We ran LC-ωPBE-D3(BJ)/SMD//B3LYP-D4 on the aqueous oxidation of the Si-H bond of Si(SiH3)(PH2)(OH)-H (a cluster model of silicon with phosphorus) by peracetic acid (3 further explicit waters, etchant at 1 mol/L, multistep oxidation) (remark: this method missed its lab check; the change with temperature is unreliable) and found that its log10 of the per-bond transition state theory rate in s⁻¹ at 80 °C in 1 M etchant is -8.7.
We ran DFT (LDA) on anatase TiO2 with 4 Ta for Ti and 1 Ti vacancy in 16 formula units (lowest arrangement found, stress-free) (remark: the same calculation in r2SCAN+rVV10 missed its lab check; the rutile cell can't hold a distortion that may lower it; these methods wrongly put other TiO2 phases below rutile) and found that its ΔE vs. rutile is -0.5 meV per formula unit.
When the asymmetric 26.5° grain boundary (7 -12 4)/(-13 -6 2) (Σ19) in CsCl-type NiAl is calculated with DFT-r2SCAN (remark: not checked against measurements), the specific grain boundary energy is 1.04 J m⁻².
When the Σ77 (645)[11-2] symmetric tilt grain boundary in fcc Cu is calculated with DFT-PBEsol (remark: the same calculation in r2SCAN missed its lab check), the interfacial energy of the grain boundary is 0.841 J m⁻².
When a Cl atom (bonded to Mo, and to Zn of the surface; Cl-Mo 2.69 Å, Cl-surface Zn 2.34 Å) of intact adsorbed MoO2Cl2 on (0001)-oriented wurtzite-phase ZnO, surface-hydroxylated to 5.6 bridging OH groups/nm² (coverage 0.92 per nm²) is calculated with r²SCAN ΔSCF on r²SCAN+rVV10 geometries (remark: its lab check passed, but had no case like this; the slab has an unscreened polarization field; partly dissociated, with a bond stretched by over 18%; the slab's own field lowers the top's lines by roughly 0.2 eV against the substrate's; a bond of the surface opens), the Cl 2p3/2 binding energy (referenced to the vacuum level of the adsorbate-free surface, calibrated to one measured line) is 201.93 eV.
We ran DFT-HSE06 on Al replacing N in the TiN(001)/m-ZrO2(010)/TiN(001) stack with 5.5 additional O per square nanometre (2.0 Å from the electrode's outer plane at interface 1, at a site bonded to 5 Ti, 9.2×10¹³ per cm²) (remark: one site in one model; the defect moves or rebonds away from this site; includes another atom's leaving its site) and found that its charge state of the Al atom by Bader charge partitioning is 2.58 e.
When wurtzite AlN with Sc on 37.5% of the cation sites (stress-free, one quasi-random Al30Sc18N48 cell) is calculated with DFT-HSE06, the c-axis longitudinal acoustic velocity with piezoelectric stiffening is 8.57 km/s.
We ran DFT-r2SCAN on Cu substituting for Al at the Σ5 (310)[001] symmetric tilt grain boundary in CsCl-type IrAl (substituting for Al 1.3 Å from the boundary plane, one solute atom per 0.85 nm²) (remark: not checked against measurements) and found that its solute segregation energy, referenced to a substitutional site in bulk IrAl (negative values favour segregation) is -0.06 eV.